First-principles data

r2SCAN run on monoclinic RhCu3Ac4O12 (space group C2/m) (remark: the magnetic order is undecided) finished: magnetization M = 0.10 Bohr magnetons per atom
r2SCAN run on EuPdAl4 (space group Cmcm) finished: magnetization M = 0.00 Bohr magnetons per atom
r2SCAN run on tetragonal GaAuTe2 (space group I-42d) finished: magnetization M = 0.00 Bohr magnetons per atom
PBE run on tetragonal OsTi5As2 (space group I4/mcm) finished: magnetization M = 0.00 Bohr magnetons per atom
r2SCAN run on monoclinic WLu2O5 (space group C2/m) finished: magnetization M = 0.00 Bohr magnetons per atom
r2SCAN run on V3Ni12Rh8B6 (space group Fm-3m) finished: magnetization M = 0.00 Bohr magnetons per atom
r2SCAN+rVV10 run on rhombohedral Y4P3 (space group R-3m) finished: magnetization M = 0.00 Bohr magnetons per atom
PBE run on cubic Laves phase Rh2Sr finished: magnetization M = 0.00 Bohr magnetons per atom
r2SCAN run on monoclinic Co6H (space group C2/m) finished: magnetization M = 1.57 Bohr magnetons per atom
PBE0 run on Rb2HfF6 (space group P-3m1) finished: magnetization M = 0.00 Bohr magnetons per atom
HSE06 run on tetragonal SnHfBa2O6 (space group P4/mmm) finished: magnetization M = 0.00 Bohr magnetons per atom
r2SCAN+rVV10 run on marcasite LiO2 (space group Pnnm) finished: magnetization M = 0.00 Bohr magnetons per atom